At the DFT-PBE level, the Pb2CdAs2(100) surface (Cmc2_1, orthorhombic) (4.5 Å film) shows an ionization potential (IP) of 3.9 eV.
At the DFT-PBE level, the BaCaZr2O6(100) surface (Imm2, orthorhombic) (5.9 Å film) (remark: doubtful: the cells may differ in a second way, such as a distortion that only some of them made, so their differences needn't come from the stated change) shows an ionization potential (IP) of 4.9 eV.
At the DFT (LDA) level, the Ta2O5(110) surface (Cmmm, orthorhombic) (11.1 Å film) shows an ionization potential (IP) of 6.8 eV.
At the DFT-PBE level, a freestanding sheet of TiSSe shows an ionization potential (IP) of 6.3 eV.
At the PBE+D3 level, the Sr2Cl2BrI(11-20) surface (R3m, rhombohedral) (9.6 Å film) shows an ionization potential (IP) of 6.6 eV.
According to rSCAN, a sheet of GeBi2Te4 (R3m) (1 layer) (remark: doubtful) has an ionization potential (IP) of 5.4 eV.
According to HSE06@PBE, a freestanding sheet of SnPtS2Se2 (Pm, monoclinic) (3 layers) (remark: doubtful) has an ionization potential (IP) of 6.5 eV.
At the DFT-PBE level, the TlSe-type TlInTe2(101) surface (I4/mcm, tetragonal) (5.4 Å film) shows an ionization potential (IP) of 4.8 eV.
According to PW91, the ordered Si0.5Ge0.25Sn0.25(11-20) surface (P3m1, trigonal) (6.2 Å film, hydrogen-capped) has an ionization potential (IP) of 5.1 eV.
According to DFT-PBEsol, the (10-10) surface of BaCa2F6 (P-3m1) (7.0 Å film) has an ionization potential (IP) of 7.3 eV.
At the DFT (LDA) level, the Ga3As2Sb(010) surface (Imm2, orthorhombic) (6.3 Å film) shows an ionization potential (IP) of 4.8 eV.
At the rSCAN level, the Ga2AlAs3(100) surface (Imm2, orthorhombic) (10.1 Å film) shows an ionization potential (IP) of 5.4 eV.
At the DFT-PBE level, the zinc-blende Si0.5Ge0.5(110) surface (13.9 Å film, hydrogen-capped) shows an ionization potential (IP) of 4.5 eV.
According to DFT-PBE, the wurtzite ZnTe(11-20) surface (P6_3mc, hexagonal) (4.4 Å film) has an ionization potential (IP) of 5.6 eV. Experiment gives ZnTe (phase not stated) an ionisation energy of 5.76 eV (photothreshold).
At the DFT (LDA) level, the (11-20) surface of K2ClBr (R-3m) (6.6 Å film) shows an ionization potential (IP) of 5.7 eV.
At the HSE06@PBE level, the Y2Si3N4O3(100) surface (P-42_1m, tetragonal) (3.8 Å film) shows an ionization potential (IP) of 6.0 eV.